{"compound": "Cr2AlB2 MAB phase", "method": "PBEsol", "average DOS within approximately ±0.4 eV of the Fermi level [states/eV per atom]": 0.506}
{"compound": "trigonal Mo2 Nb1 S8 W1", "space_group": "P3m1", "method": "GFN1-xTB (tight binding)", "average DOS within approximately ±0.4 eV of the Fermi level [states/eV per atom]": 0.236}
{"compound": "hexagonal Pt1 Ru5", "space_group": "P-6m2", "system": "Cu replacing Ru (CuRu) (site 3 of 3), 1-in-20 doping, with +1.5% equibiaxial strain parallel to (0001)", "method": "PBE", "average DOS within approximately ±0.4 eV of the Fermi level [states/eV per atom]": 1.093}
{"compound": "trigonal C1 N2 Ti3", "space_group": "P-3m1", "system": "neutral vacant C site (VC), 24-atom supercell", "method": "PBE", "average DOS within approximately ±0.4 eV of the Fermi level [states/eV per atom]": 0.395}